{"compound": "c-silicon", "system": "H-C pair (Hᵢ–C(Si)), charge 0, C3v symmetry, local vibrational mode: the highest of 4, mainly a stretch of C-H", "method": "r²SCAN", "fraction of the mode's kinetic energy localized on the defect's H atom": 0.93, "fraction of the mode's kinetic energy localized on the defect's C atom": 0.07, "displacement angle θ relative to ⟨111⟩ (defect H) [deg]": 0}
{"compound": "gas-phase reaction WCl5 + SiH(NH2)3 → WHCl4 + SiCl(NH2)3", "system": "second reactant: a molecular model of a hydride on nitride; surface modeled: silicon nitride", "method": "transition-state theory with Eckart tunneling on r2SCAN-D4//ωB97X-D3(BJ)", "remark": "not checked against measurements; another of the model's groups binds in the highest saddle, which may lie too low; overstated, as the saddle lies below the reactants; strong spin-orbit coupling is left out", "log10 of the bimolecular rate constant in cm³/(molecule·s) at 100 °C (high-pressure limit)": -19.4, "log10 of the bimolecular rate constant in cm³/(molecule·s) at 200 °C (high-pressure limit)": -18.8, "log10 of the bimolecular rate constant in cm³/(molecule·s) at 300 °C (high-pressure limit)": -18.4, "log10 of the bimolecular rate constant in cm³/(molecule·s) at 400 °C (high-pressure limit)": -18.1}
{"compound": "clean InAs(110) surface", "system": "reaction Sn (adatom) + In (top layer) → Sn (top layer) + In (adatom) (an adatom's exchange into the top layer), 1.57 nm² surface cell", "method": "transition-state theory on HSE06-D3(BJ)//r2SCAN+rVV10", "remark": "not checked against measurements", "log10 k (k in s⁻¹) at 400 °C": 6.1, "log10 k (k in s⁻¹) at 550 °C": 7.3, "log10 k (k in s⁻¹) at 700 °C": 8.0}
{"compound": "aqueous cleavage of the Si-H bond of Si-H at a corner of a ten-atom cage cut from silicon and capped with H, as on a (111) face (a cluster model of silicon) by HF", "system": "microsolvated by 3 additional H2O, c(etchant) = 1 mol/L, direct path without an adduct", "method": "r2SCAN-D4/SMD//B3LYP-D4", "remark": "this method missed its lab check", "ΔG‡ at 25 °C (maximum rise in G from the reactants or any prior minimum) [kJ/mol]": 107.4, "log₁₀(k_TST/s⁻¹) per bond (25 °C, [etchant] = 1 M)": -6.0}
{"compound": "adatom of Mo on free-standing monolayer MoS2 (2H) under 2% biaxial compression", "method": "HSE06", "remark": "the same atoms are lower as another defect; such sites, shapes and spins missed their lab check", "total spin magnetisation (q = +1) [μB]": 5, "total spin magnetisation (q = 0) [μB]": 6, "total spin magnetisation (q = -1) [μB]": 3}
{"compound": "gaseous BaBr", "system": "name: barium monobromide", "method": "ωB97M-V without VV10//ωB97X-D3(BJ)", "remark": "not checked against measurements", "electronic contribution to the mean static polarizability [Å3]": 38.7}
{"compound": "Co at the (10-12)[1-210] symmetric tilt grain boundary in hcp Ru", "system": "substituted for Ru, areal solute concentration 2.92 atoms/nm²", "method": "r2SCAN + Landauer transport", "remark": "this method missed its lab check on pure metals' clean boundaries; what a magnetic solute adds depends strongly on the functional; the functionals differ on the solute's moment; may not be converged", "change in specific resistance relative to the clean grain boundary [fΩ m²]": -0.035, "Sharvin-corrected specific resistance [fΩ m²]": 0.509, "mean probability of electron backscattering at the interface [%]": 47.0, "Landauer conductance per unit cross-sectional area [×10¹⁵ S/m²]": 0.9223}
{"compound": "Si-terminated fluorite CoSi2(111) under a thin melt-quenched Ru layer", "system": "30 at./nm² overlayer, 2-sample average, terminating plane 0.77 Å above the next (Co) plane as cut, in-plane cell area 147 Å²", "method": "LAK + Boltzmann transport", "remark": "the same calculation in r2SCAN missed its lab check on pure metals; a learned potential made the layer; so thin a layer can crystallize, which makes the result depend on the cell", "drift-momentum loss fraction 1 − p on electron scattering (specular = 0)": 0.688, "(ρ − ρ_bulk)·d per surface of a thick film [μΩ cm nm]": 13.11}
{"compound": "RuCp2 adsorbed on Co(0001), with a full layer of H in fcc hollows", "system": "molecular adsorption, coverage 1.19 nm⁻²", "method": "rev-vdW-DF2", "remark": "not checked against measurements", "E_ads (negative for stable adsorption) [eV]": -0.50}
{"compound": "(0001)-oriented LaF₃ surface", "system": "top La atom (originally bonded to 9 F) carrying 3 I (the surface has 3 F fewer), 1.33 nm² surface cell", "method": "r2SCAN+rVV10", "Bader charge on La [e]": 2.28, "net Bader charge of all ligands [e]": -2.00, "outward displacement Δz of the lanthanum atom [angstrom]": 0.06, "minimum La-surface bond length [angstrom]": 2.40, "Nb(La–surface), remaining": 7}
{"compound": "amorphous indium zinc oxide with an atomic In:Zn ratio of 5:1", "system": "In atom (neighbours O at 2.06, 2.10, 2.11 and 2.12 Å; H at 2.41 Å; nearest metal In at 3.48 Å; 2.41 Å from the defect) at an O vacancy holding two H (charge +1; as two H on metals; the missing O was bonded to 3 In; nearest metals In at 2.1 Å, In at 2.1 Å, In at 2.2 Å, Zn at 3.3 Å and Zn at 3.4 Å)", "method": "r²SCAN", "remark": "a learned potential made the glass; the structure isn't a minimum in HSE06; this method's Ga and In couplings were 30 to 70% too small in two measured radicals; the isotropic part lacks core polarization; this form is never the stable one in HSE06", "isotropic hyperfine constant A_iso of ¹¹⁵In [MHz]": -111, "¹¹⁵In hyperfine coupling tensor principal component (smallest in magnitude) [MHz]": -104, "intermediate-magnitude principal value of the ¹¹⁵In hyperfine tensor [MHz]": -113, "¹¹⁵In hyperfine coupling tensor principal component (largest in magnitude) [MHz]": -115}
{"compound": "bixbyite indium oxide", "space_group": "#206", "system": "N-F pair (N(O)–F(O)), charge +1, spin 1/2, about C1 symmetry, nucleus: F with 4 In at 2.28 to 2.37 Å, part of the defect, 2.72 Å from the atom with the most spin", "method": "HSE06", "remark": "in a test radical the isotropic part was over 25% off the all-electron value", "smallest-magnitude ¹⁹F HFC tensor principal component [MHz]": 13.7, "middle-magnitude ¹⁹F HFC tensor principal component [MHz]": 16.4, "¹⁹F hyperfine A-tensor eigenvalue with the largest absolute value [MHz]": 86.1, "core-polarisation correction to a_iso(¹⁹F) [MHz]": -13.5}
{"compound": "one Y atom on a free-standing trigonal-prismatic (1H) WS₂ monolayer with two adjacent S top-bottom pairs missing", "method": "rev-vdW-DF2 on r2SCAN+rVV10 geometries", "remark": "not checked against measurements; a trap on the path costs more to leave", "penetration barrier through the sheet from the landing site [eV]": 3.77}
{"compound": "B3 aluminum arsenide", "system": "interstitial Cr", "method": "r²SCAN", "Bader charge of the Cr atom in charge state +2 [e]": 0.84, "Bader charge of the Cr atom in charge state +1 [e]": 0.69}
{"compound": "gaseous SiMe2(iBu)", "system": "name: isobutyldimethylsilicon", "method": "ωB97M-V//ωB97X-D3(BJ)", "adiabatic electron affinity Eea [eV]": 1.02}
{"compound": "antipolar orthorhombic (Pbca) Hf0.5Zr0.5O2 with Sm on 12.5% of the cation sites and compensating vacancies on 3.12% of the O sites", "system": "stress-free, one quasi-random Hf14Zr14Sm4O62 cell", "method": "PBEsol", "remark": "not checked against measurements", "pseudocubic lattice parameter, shortest axis [angstrom]": 5.073, "intermediate pseudocubic lattice constant [angstrom]": 5.134, "longest pseudocubic axis [angstrom]": 5.264}
{"compound": "bare TiN(100)", "system": "reaction MoO2Br2 → MoO2Br2* (between the inhibitors) at a full inhibitor layer of aniline (bound by aniline → C6H6N* + ½ H2; 4.5 per nm²), 1.78 nm² cell", "method": "r2SCAN+rVV10", "remark": "not checked against measurements", "reaction energy with the products still adsorbed, referenced to the separated reactants [eV]": -2.66}
{"compound": "silicon-rich hydrogenated amorphous silicon nitride (SiN:H) with 13% H (modelled as Si52N56H16)", "system": "reaction Si-N + H2 → Si-H + H-N of one molecule with one Si-N bond, at one 1.79 Å bond picked for a low transition state, with the attacked Si bonded to 2 N and 2 Si, and the leaving N to 3 Si at angles of 112° and 115° to the bond", "method": "r2SCAN+rVV10", "remark": "barely checked against measurements; the glass is a bond-switching model; probably about 0.2 eV too low, to judge by coupled cluster on molecules; the attacked bond doesn't fully break", "ΔE‡ (relative to the separated gas molecule and glass) [eV]": 1.31, "activation barrier ΔE‡ referenced to the molecule's most stable precursor state at the bond [eV]": 1.09}
{"compound": "a single Ru adatom on W(110) with Ir in a quarter of its top layer", "method": "r2SCAN+rVV10", "remark": "the added element's arrangement is assumed", "minimum adatom–W distance at the TS of the lowest-barrier hop [angstrom]": 2.28, "transition-state height above the clean surface's topmost atom, for the lowest-barrier hop [angstrom]": 1.78, "Bader charge at the transition state for the most favourable hop [e]": -0.27, "size of the adatom's Hirshfeld spin moment at the activated state of the easiest hop [μB]": 1.09}
{"compound": "initially clean Al(100) after adsorption of 18.9 Cl atoms per nm²", "system": "1.27 nm² surface cell", "method": "r2SCAN+rVV10", "remark": "a rebuilt layer, which a real surface needn't reach; from a provisional projection", "average ICOHP of the intact Al–Al back bonds before surface modification, for a lifted surface Al that binds 3 added Cl [eV]": -2.58, "average ICOHP per intact back bond to Al on the modified surface (raised surface Al coordinated by 3 added Cl) [eV]": -2.71}
{"compound": "purple plague (AuAl₂)", "space_group": "#225", "system": "Fᵢ migration", "method": "r2SCAN + harmonic transition-state theory", "remark": "not checked against measurements; the barrier differs much at the rougher settings that chose the path; in at least one functional the barrier is too small to resolve", "base-10 logarithm of the diffusivity D (m²/s) at 100 °C": -9.6, "base-10 logarithm of the diffusivity D (m²/s) at 400 °C": -8.4, "base-10 logarithm of the diffusivity D (m²/s) at 800 °C": -7.8, "activation energy for diffusion from the Arrhenius slope at 400 °C [eV]": 0.19, "common logarithm of the diffusion frequency factor D₀ in m²/s at 400 °C": -6.9}
{"compound": "Ti5Si3", "space_group": "P63/mcm", "system": "Ti on Si's site", "method": "PBEsol + dilute-defect thermodynamics with r2SCAN vibrations", "remark": "not checked against measurements", "log10 of the equilibrium defect site fraction (per lattice site) at 400 °C, on-stoichiometry": -10.7, "log10 ceq (per lattice site) at 400 °C, Si-rich by 0.2 at.%": -23.6, "log10 ceq (per lattice site) at 400 °C, Ti-rich by 0.2 at.%": -2.7}
{"compound": "the reaction Cu(hfac)(cod)* + H* → Cu(cod)* + Hhfac* on Al-terminated θ-CuAl2(001)", "system": "Hhfac: hexafluoroacetylacetone (enol), cod: 1,5-cyclooctadiene, hfac: hexafluoroacetylacetonate", "method": "rev-vdW-DF2", "remark": "this method puts whole depositions too far uphill; a bond is so stretched that an adsorbate may be little more than its pieces", "ΔE_rxn (species adsorbed separately) [eV]": -0.83}
{"compound": "Rh(111) with an adatom", "system": "reaction Rh(hfac)2* + Hhfac(g) → Rh(hfac)3* + 0.5 H2(g) at the added Rh atom (originally bonded to 3 Rh), 1.55 nm² surface cell", "method": "rev-vdW-DF2//r2SCAN+rVV10", "remark": "not checked against measurements; a state may be metastable; crowded by its periodic images; its electronic state is in doubt; r2SCAN+rVV10's magnetism here may be an artefact", "ligand-uptake reaction energy [eV]": -0.48}
{"compound": "H at an interstitial site in amorphous In-Ga-Zn oxide (In:Ga:Zn = 3:2:1 at. ratio)", "system": "mean value over the sites", "method": "HSE06 + transition-state theory with r2SCAN prefactors", "remark": "a learned potential made the glass; not checked against measurements; in r2SCAN it would probably ionise first at some sites", "log10 hopping rate [s⁻¹], easiest (lowest-Ea) H hop among metals, charge -1, 100 °C": 3.0, "log10 hopping rate [s⁻¹], easiest (lowest-Ea) H hop among metals, charge -1, 250 °C": 5.8, "log10 hopping rate [s⁻¹], easiest (lowest-Ea) H hop among metals, charge -1, 400 °C": 7.4}
{"compound": "aqueous cleavage of the Hf-O bond of Hf(OH)3-OY(OH)2(H2O) (a cluster model of doped or mixed HfO2) by OH⁻", "system": "1 M etchant, +3 explicit H2O, hydrolytic cleavage", "method": "ωB97M-V/SMD//B3LYP-D4", "remark": "this method missed its lab check; the metal has fewer neighbors than in many solids, so may react far more easily than its film; the metal may hold too few waters; ωB97M-V's barriers on metals are below measured ones; forms with a further bridge, which can be much lower, were left out", "gas-phase electronic component of the free-energy barrier at 25 °C [kJ/mol]": 84.2, "implicit solvation contribution to the free energy barrier at 25 °C [kJ/mol]": -29.2, "zero-point correction to the Gibbs free energy barrier at 25 °C [kJ/mol]": 3.6, "ΔH‡_thermal (25 °C, excl. ZPE) [kJ/mol]": -4.4, "activation entropy term −TΔS‡ at 25 °C [kJ/mol]": 9.3}
{"compound": "gas-phase reaction V(NtBu)(OH)3 → V(NtBu)(OH)2 + OH", "method": "a collision-limit estimate on ωB97M(2)//PBE0-D3(BJ)", "remark": "not checked against measurements", "upper limit of log10 k∞ (k∞ in s⁻¹) at 200 °C": -26.8, "upper limit of log10 k∞ (k∞ in s⁻¹) at 300 °C": -18.7, "upper limit of log10 k∞ (k∞ in s⁻¹) at 400 °C": -13.1}
{"compound": "clean (111) surface of copper", "system": "reaction Ru(EtCp)2 → Ru(EtCp)* + EtCp* (Ru(EtCp)2 = bis(ethylcyclopentadienyl)ruthenium) at a full inhibitor layer of butanethiol (bound by BuSH → C4H9S* + ½ H2; 6.1 per nm²), 1.48 nm² supercell", "method": "r2SCAN+rVV10", "remark": "not checked against measurements; a surface atom is drawn up, over an unknown barrier; from a constrained structure, not a true saddle; its electronic state is in doubt", "apparent barrier (transition state vs. separated reactants) [eV]": 4.56, "reaction barrier from the adsorbed state [eV]": 5.01, "transition-state destabilization by the inhibitor (positive if raised), inhibited minus uninhibited surface at their respective best sites [eV]": 4.69}
{"compound": "splitting of chemisorbed MoCl₂ into adsorbed MoCl and a chlorine adatom on Si-terminated Mo₃Si(110)", "method": "RPBE//rev-vdW-DF2", "remark": "this method puts whole depositions too far uphill", "ΔE_rxn (species adsorbed separately) [eV]": -0.05}
{"compound": "nickel monoaluminide (NiAl)", "space_group": "#221", "system": "Nb substituting for Ni at the (112) antiphase boundary, fault vector 1/2[11-1]", "method": "PBEsol on r2SCAN geometries", "remark": "not checked against measurements; may be too low, as whole planes slid", "segregation energy at the site closest to the fault plane (negative = bound) [eV]": -1.140}
{"compound": "Ir(CH₂CHCH₂)(CO)₂ + SiH₂Cl₂ → IrH(CH₂CHCH₂)(SiHCl₂)(CO)₂ (gas phase, oxidative addition)", "method": "PBE0-D3(BJ)//ωB97X-D3(BJ)", "remark": "the same calculation in ωB97M-V missed its lab check on activation energies", "ΔH‡ (298 K, singlet path, vs. separated reactants) [kJ/mol]": -7.9}
{"compound": "Ruddlesden-Popper phase Sr₄Ti₃O₁₀ with 1 Sn substituted for Ti in a cell of 2 formula units", "system": "zero-stress C2/m geometry, axes as in the high-symmetry RP parent cell, a ≤ b", "method": "r2SCAN+rVV10", "remark": "this method missed its lab check", "soft phonon frequency for polarization along a [cm^-1]": 105, "soft TO mode frequency for E ∥ b [cm^-1]": 111, "wavenumber of the soft transverse optical phonon polarised along c [cm^-1]": 141, "fractional soft-mode contribution to ε_ion along a": 0.18, "soft-mode fraction of the ionic dielectric tensor component ε_ion,bb": 0.17, "fractional soft-mode contribution to ε_ion along c": 0.23}